First-principles data

Q: What does LC-ωPBE-D3(BJ)/SMD//B3LYP-D4 give for the aqueous Si(GeH₃)₂(OH)-GeH₃ + OH⁻ reaction (Si–Ge cleavage, SiGe cluster model) (3 additional explicit H₂O, etchant at 1 mol L⁻¹, associative reaction path) (remark: this method missed its lab check; ωB97M-V's barriers for Ge and SiGe are far above those from measured etch rates)?
A: The maximum Gibbs energy rise from the reactants or any minimum to a later transition state at 25 °C is 64.4 kJ mol⁻¹ and the log10(k_Eyring/s⁻¹) per bond at 25 °C with 1 mol/L etchant is 1.5.

Task: estimate the ωB97M-V/SMD//B3LYP-D4 result for aqueous Si–Si hydrolysis of the silicon model cluster SiH₂(SiH₃)–SiH₃ (+3 explicit H2O, pure H2O, direct, no adduct) (remark: this method missed its lab check).
Answer: maximum Gibbs energy rise from the reactants or any minimum to a later transition state at 25 °C 130.7 kJ mol⁻¹ and common logarithm of the transition-state theory (TST) rate per bond per second in pure water at 25 °C -10.1

Task: estimate the PBE0-D3(BJ)/SMD//B3LYP-D4 result for the aqueous cleavage of the Si-O bond of Si(OSi(OH)3)2F-OSi(OH)3 (a cluster model of SiO2) by F⁻ (3 additional explicit H₂O, etchant at 1 mol L⁻¹, associative reaction path) (remark: this method missed its lab check).
Answer: maximum Gibbs energy rise from the reactants or any minimum to a later transition state at 25 °C 81.2 kJ mol⁻¹ and log10(k_Eyring/s⁻¹) per bond at 25 °C with 1 mol/L etchant -1.4

Task: estimate the ωB97M-V/C-PCM//B3LYP-D4 result for the breaking of the Ge-Si bond in a cluster model of SiGe, GeH(OH)₂-SiH₃, on reaction with HF in the aqueous phase (3 additional explicit H₂O, etchant at 1 mol L⁻¹, associative reaction path) (remark: this method missed its lab check; ωB97M-V's barriers for Ge and SiGe are far above those from measured etch rates).
Answer: maximum Gibbs energy rise from the reactants or any minimum to a later transition state at 25 °C 166.9 kJ mol⁻¹ and log10(k_Eyring/s⁻¹) per bond at 25 °C with 1 mol/L etchant -16.4